Within r2SCAN+DMFT at 600 K, AgRuO₄ (I4₁/a) (remark: with mostly assumed scattering) is found to have a κel (DMFT, PM phase, T = 600 K) of 6.1 W m⁻¹ K⁻¹.
Na2Co12Si7 (P-6) was studied in r2SCAN+DMFT at 600 K with a fixed double counting (remark: with mostly assumed scattering), where its κel (DMFT, PM phase, T = 600 K) equals 8.3 W m⁻¹ K⁻¹.
ThZr₂Co₉ (R3̄m) was studied in r2SCAN+DMFT at 600 K with a fixed double counting (remark: with mostly assumed scattering), where its κel (DMFT, PM phase, T = 600 K) equals 17.6 W m⁻¹ K⁻¹.
CoOs₃ (Pmmm) was studied in r2SCAN+DMFT at 600 K with a fixed double counting (remark: with mostly assumed scattering), where its κel (DMFT, PM phase, T = 600 K) equals 48.8 W m⁻¹ K⁻¹.
CrTi4N5 (I4/m) (double counting: following, bands: r2scan, kelvin: 600) was studied in r2SCAN+DMFT at 600 K (remark: with mostly assumed scattering), where its κel (DMFT, PM phase, T = 600 K) equals 21.3 W m⁻¹ K⁻¹.
BiIrO₄ (P2₁/c) was studied in r2SCAN+DMFT at 600 K (remark: with mostly assumed scattering), where its κel (DMFT, PM phase, T = 600 K) equals 8.3 W m⁻¹ K⁻¹.
Within r2SCAN+DMFT at 600 K with J = 0.2 eV and a fixed double counting, Mn₃Co₄Ga (I4/mmm) (j: 0.2, double counting: fixed, bands: r2scan, kelvin: 600) (remark: with mostly assumed scattering) is found to have a κel (DMFT, PM phase, T = 600 K) of 24.2 W m⁻¹ K⁻¹.
L21 Co₂VSi was studied in r2SCAN+DMFT at 600 K with a fixed double counting (remark: with mostly assumed scattering), where its κel (DMFT, PM phase, T = 600 K) equals 15.5 W m⁻¹ K⁻¹.
Within r2SCAN+DMFT at 600 K with J = 0.3 eV and a fixed double counting, MnCoGa (I4mm) (j: 0.3, double counting: fixed, bands: r2scan, kelvin: 600) (remark: with mostly assumed scattering) is found to have a κel (DMFT, PM phase, T = 600 K) of 20.8 W m⁻¹ K⁻¹.
Within r2SCAN+DMFT at 600 K with a fixed double counting, ErNiSb₂ (P4/nmm) (remark: with mostly assumed scattering) is found to have a κel (DMFT, PM phase, T = 600 K) of 45.3 W m⁻¹ K⁻¹.
Within r2SCAN+DMFT at 600 K with a fixed double counting, YCo₃Ni₂ (P6/mmm) (remark: with mostly assumed scattering) is found to have a κel (DMFT, PM phase, T = 600 K) of 27.1 W m⁻¹ K⁻¹.
Within r2SCAN+DMFT at 600 K with a fixed double counting, ScCo₆Ge₆ (P6/mmm) (remark: with mostly assumed scattering) is found to have a κel (DMFT, PM phase, T = 600 K) of 22.3 W m⁻¹ K⁻¹.
Y2Co3Ge5 (Ibam) was studied in r2SCAN+DMFT at 600 K with a fixed double counting (remark: with mostly assumed scattering), where its κel (DMFT, PM phase, T = 600 K) equals 17.8 W m⁻¹ K⁻¹.
Tc8Co (I4/mmm) was studied in r2SCAN+DMFT at 600 K with a fixed double counting (remark: with mostly assumed scattering), where its κel (DMFT, PM phase, T = 600 K) equals 109.9 W m⁻¹ K⁻¹.
Within r2SCAN+DMFT at 600 K with a fixed double counting, NbV2S (Cmcm) (remark: with mostly assumed scattering) is found to have a κel (DMFT, PM phase, T = 600 K) of 30.8 W m⁻¹ K⁻¹.
Within r2SCAN+DMFT at 600 K with a fixed double counting, Ti₃TaCo₈ (R3m) (remark: with mostly assumed scattering) is found to have a κel (DMFT, PM phase, T = 600 K) of 25.1 W m⁻¹ K⁻¹.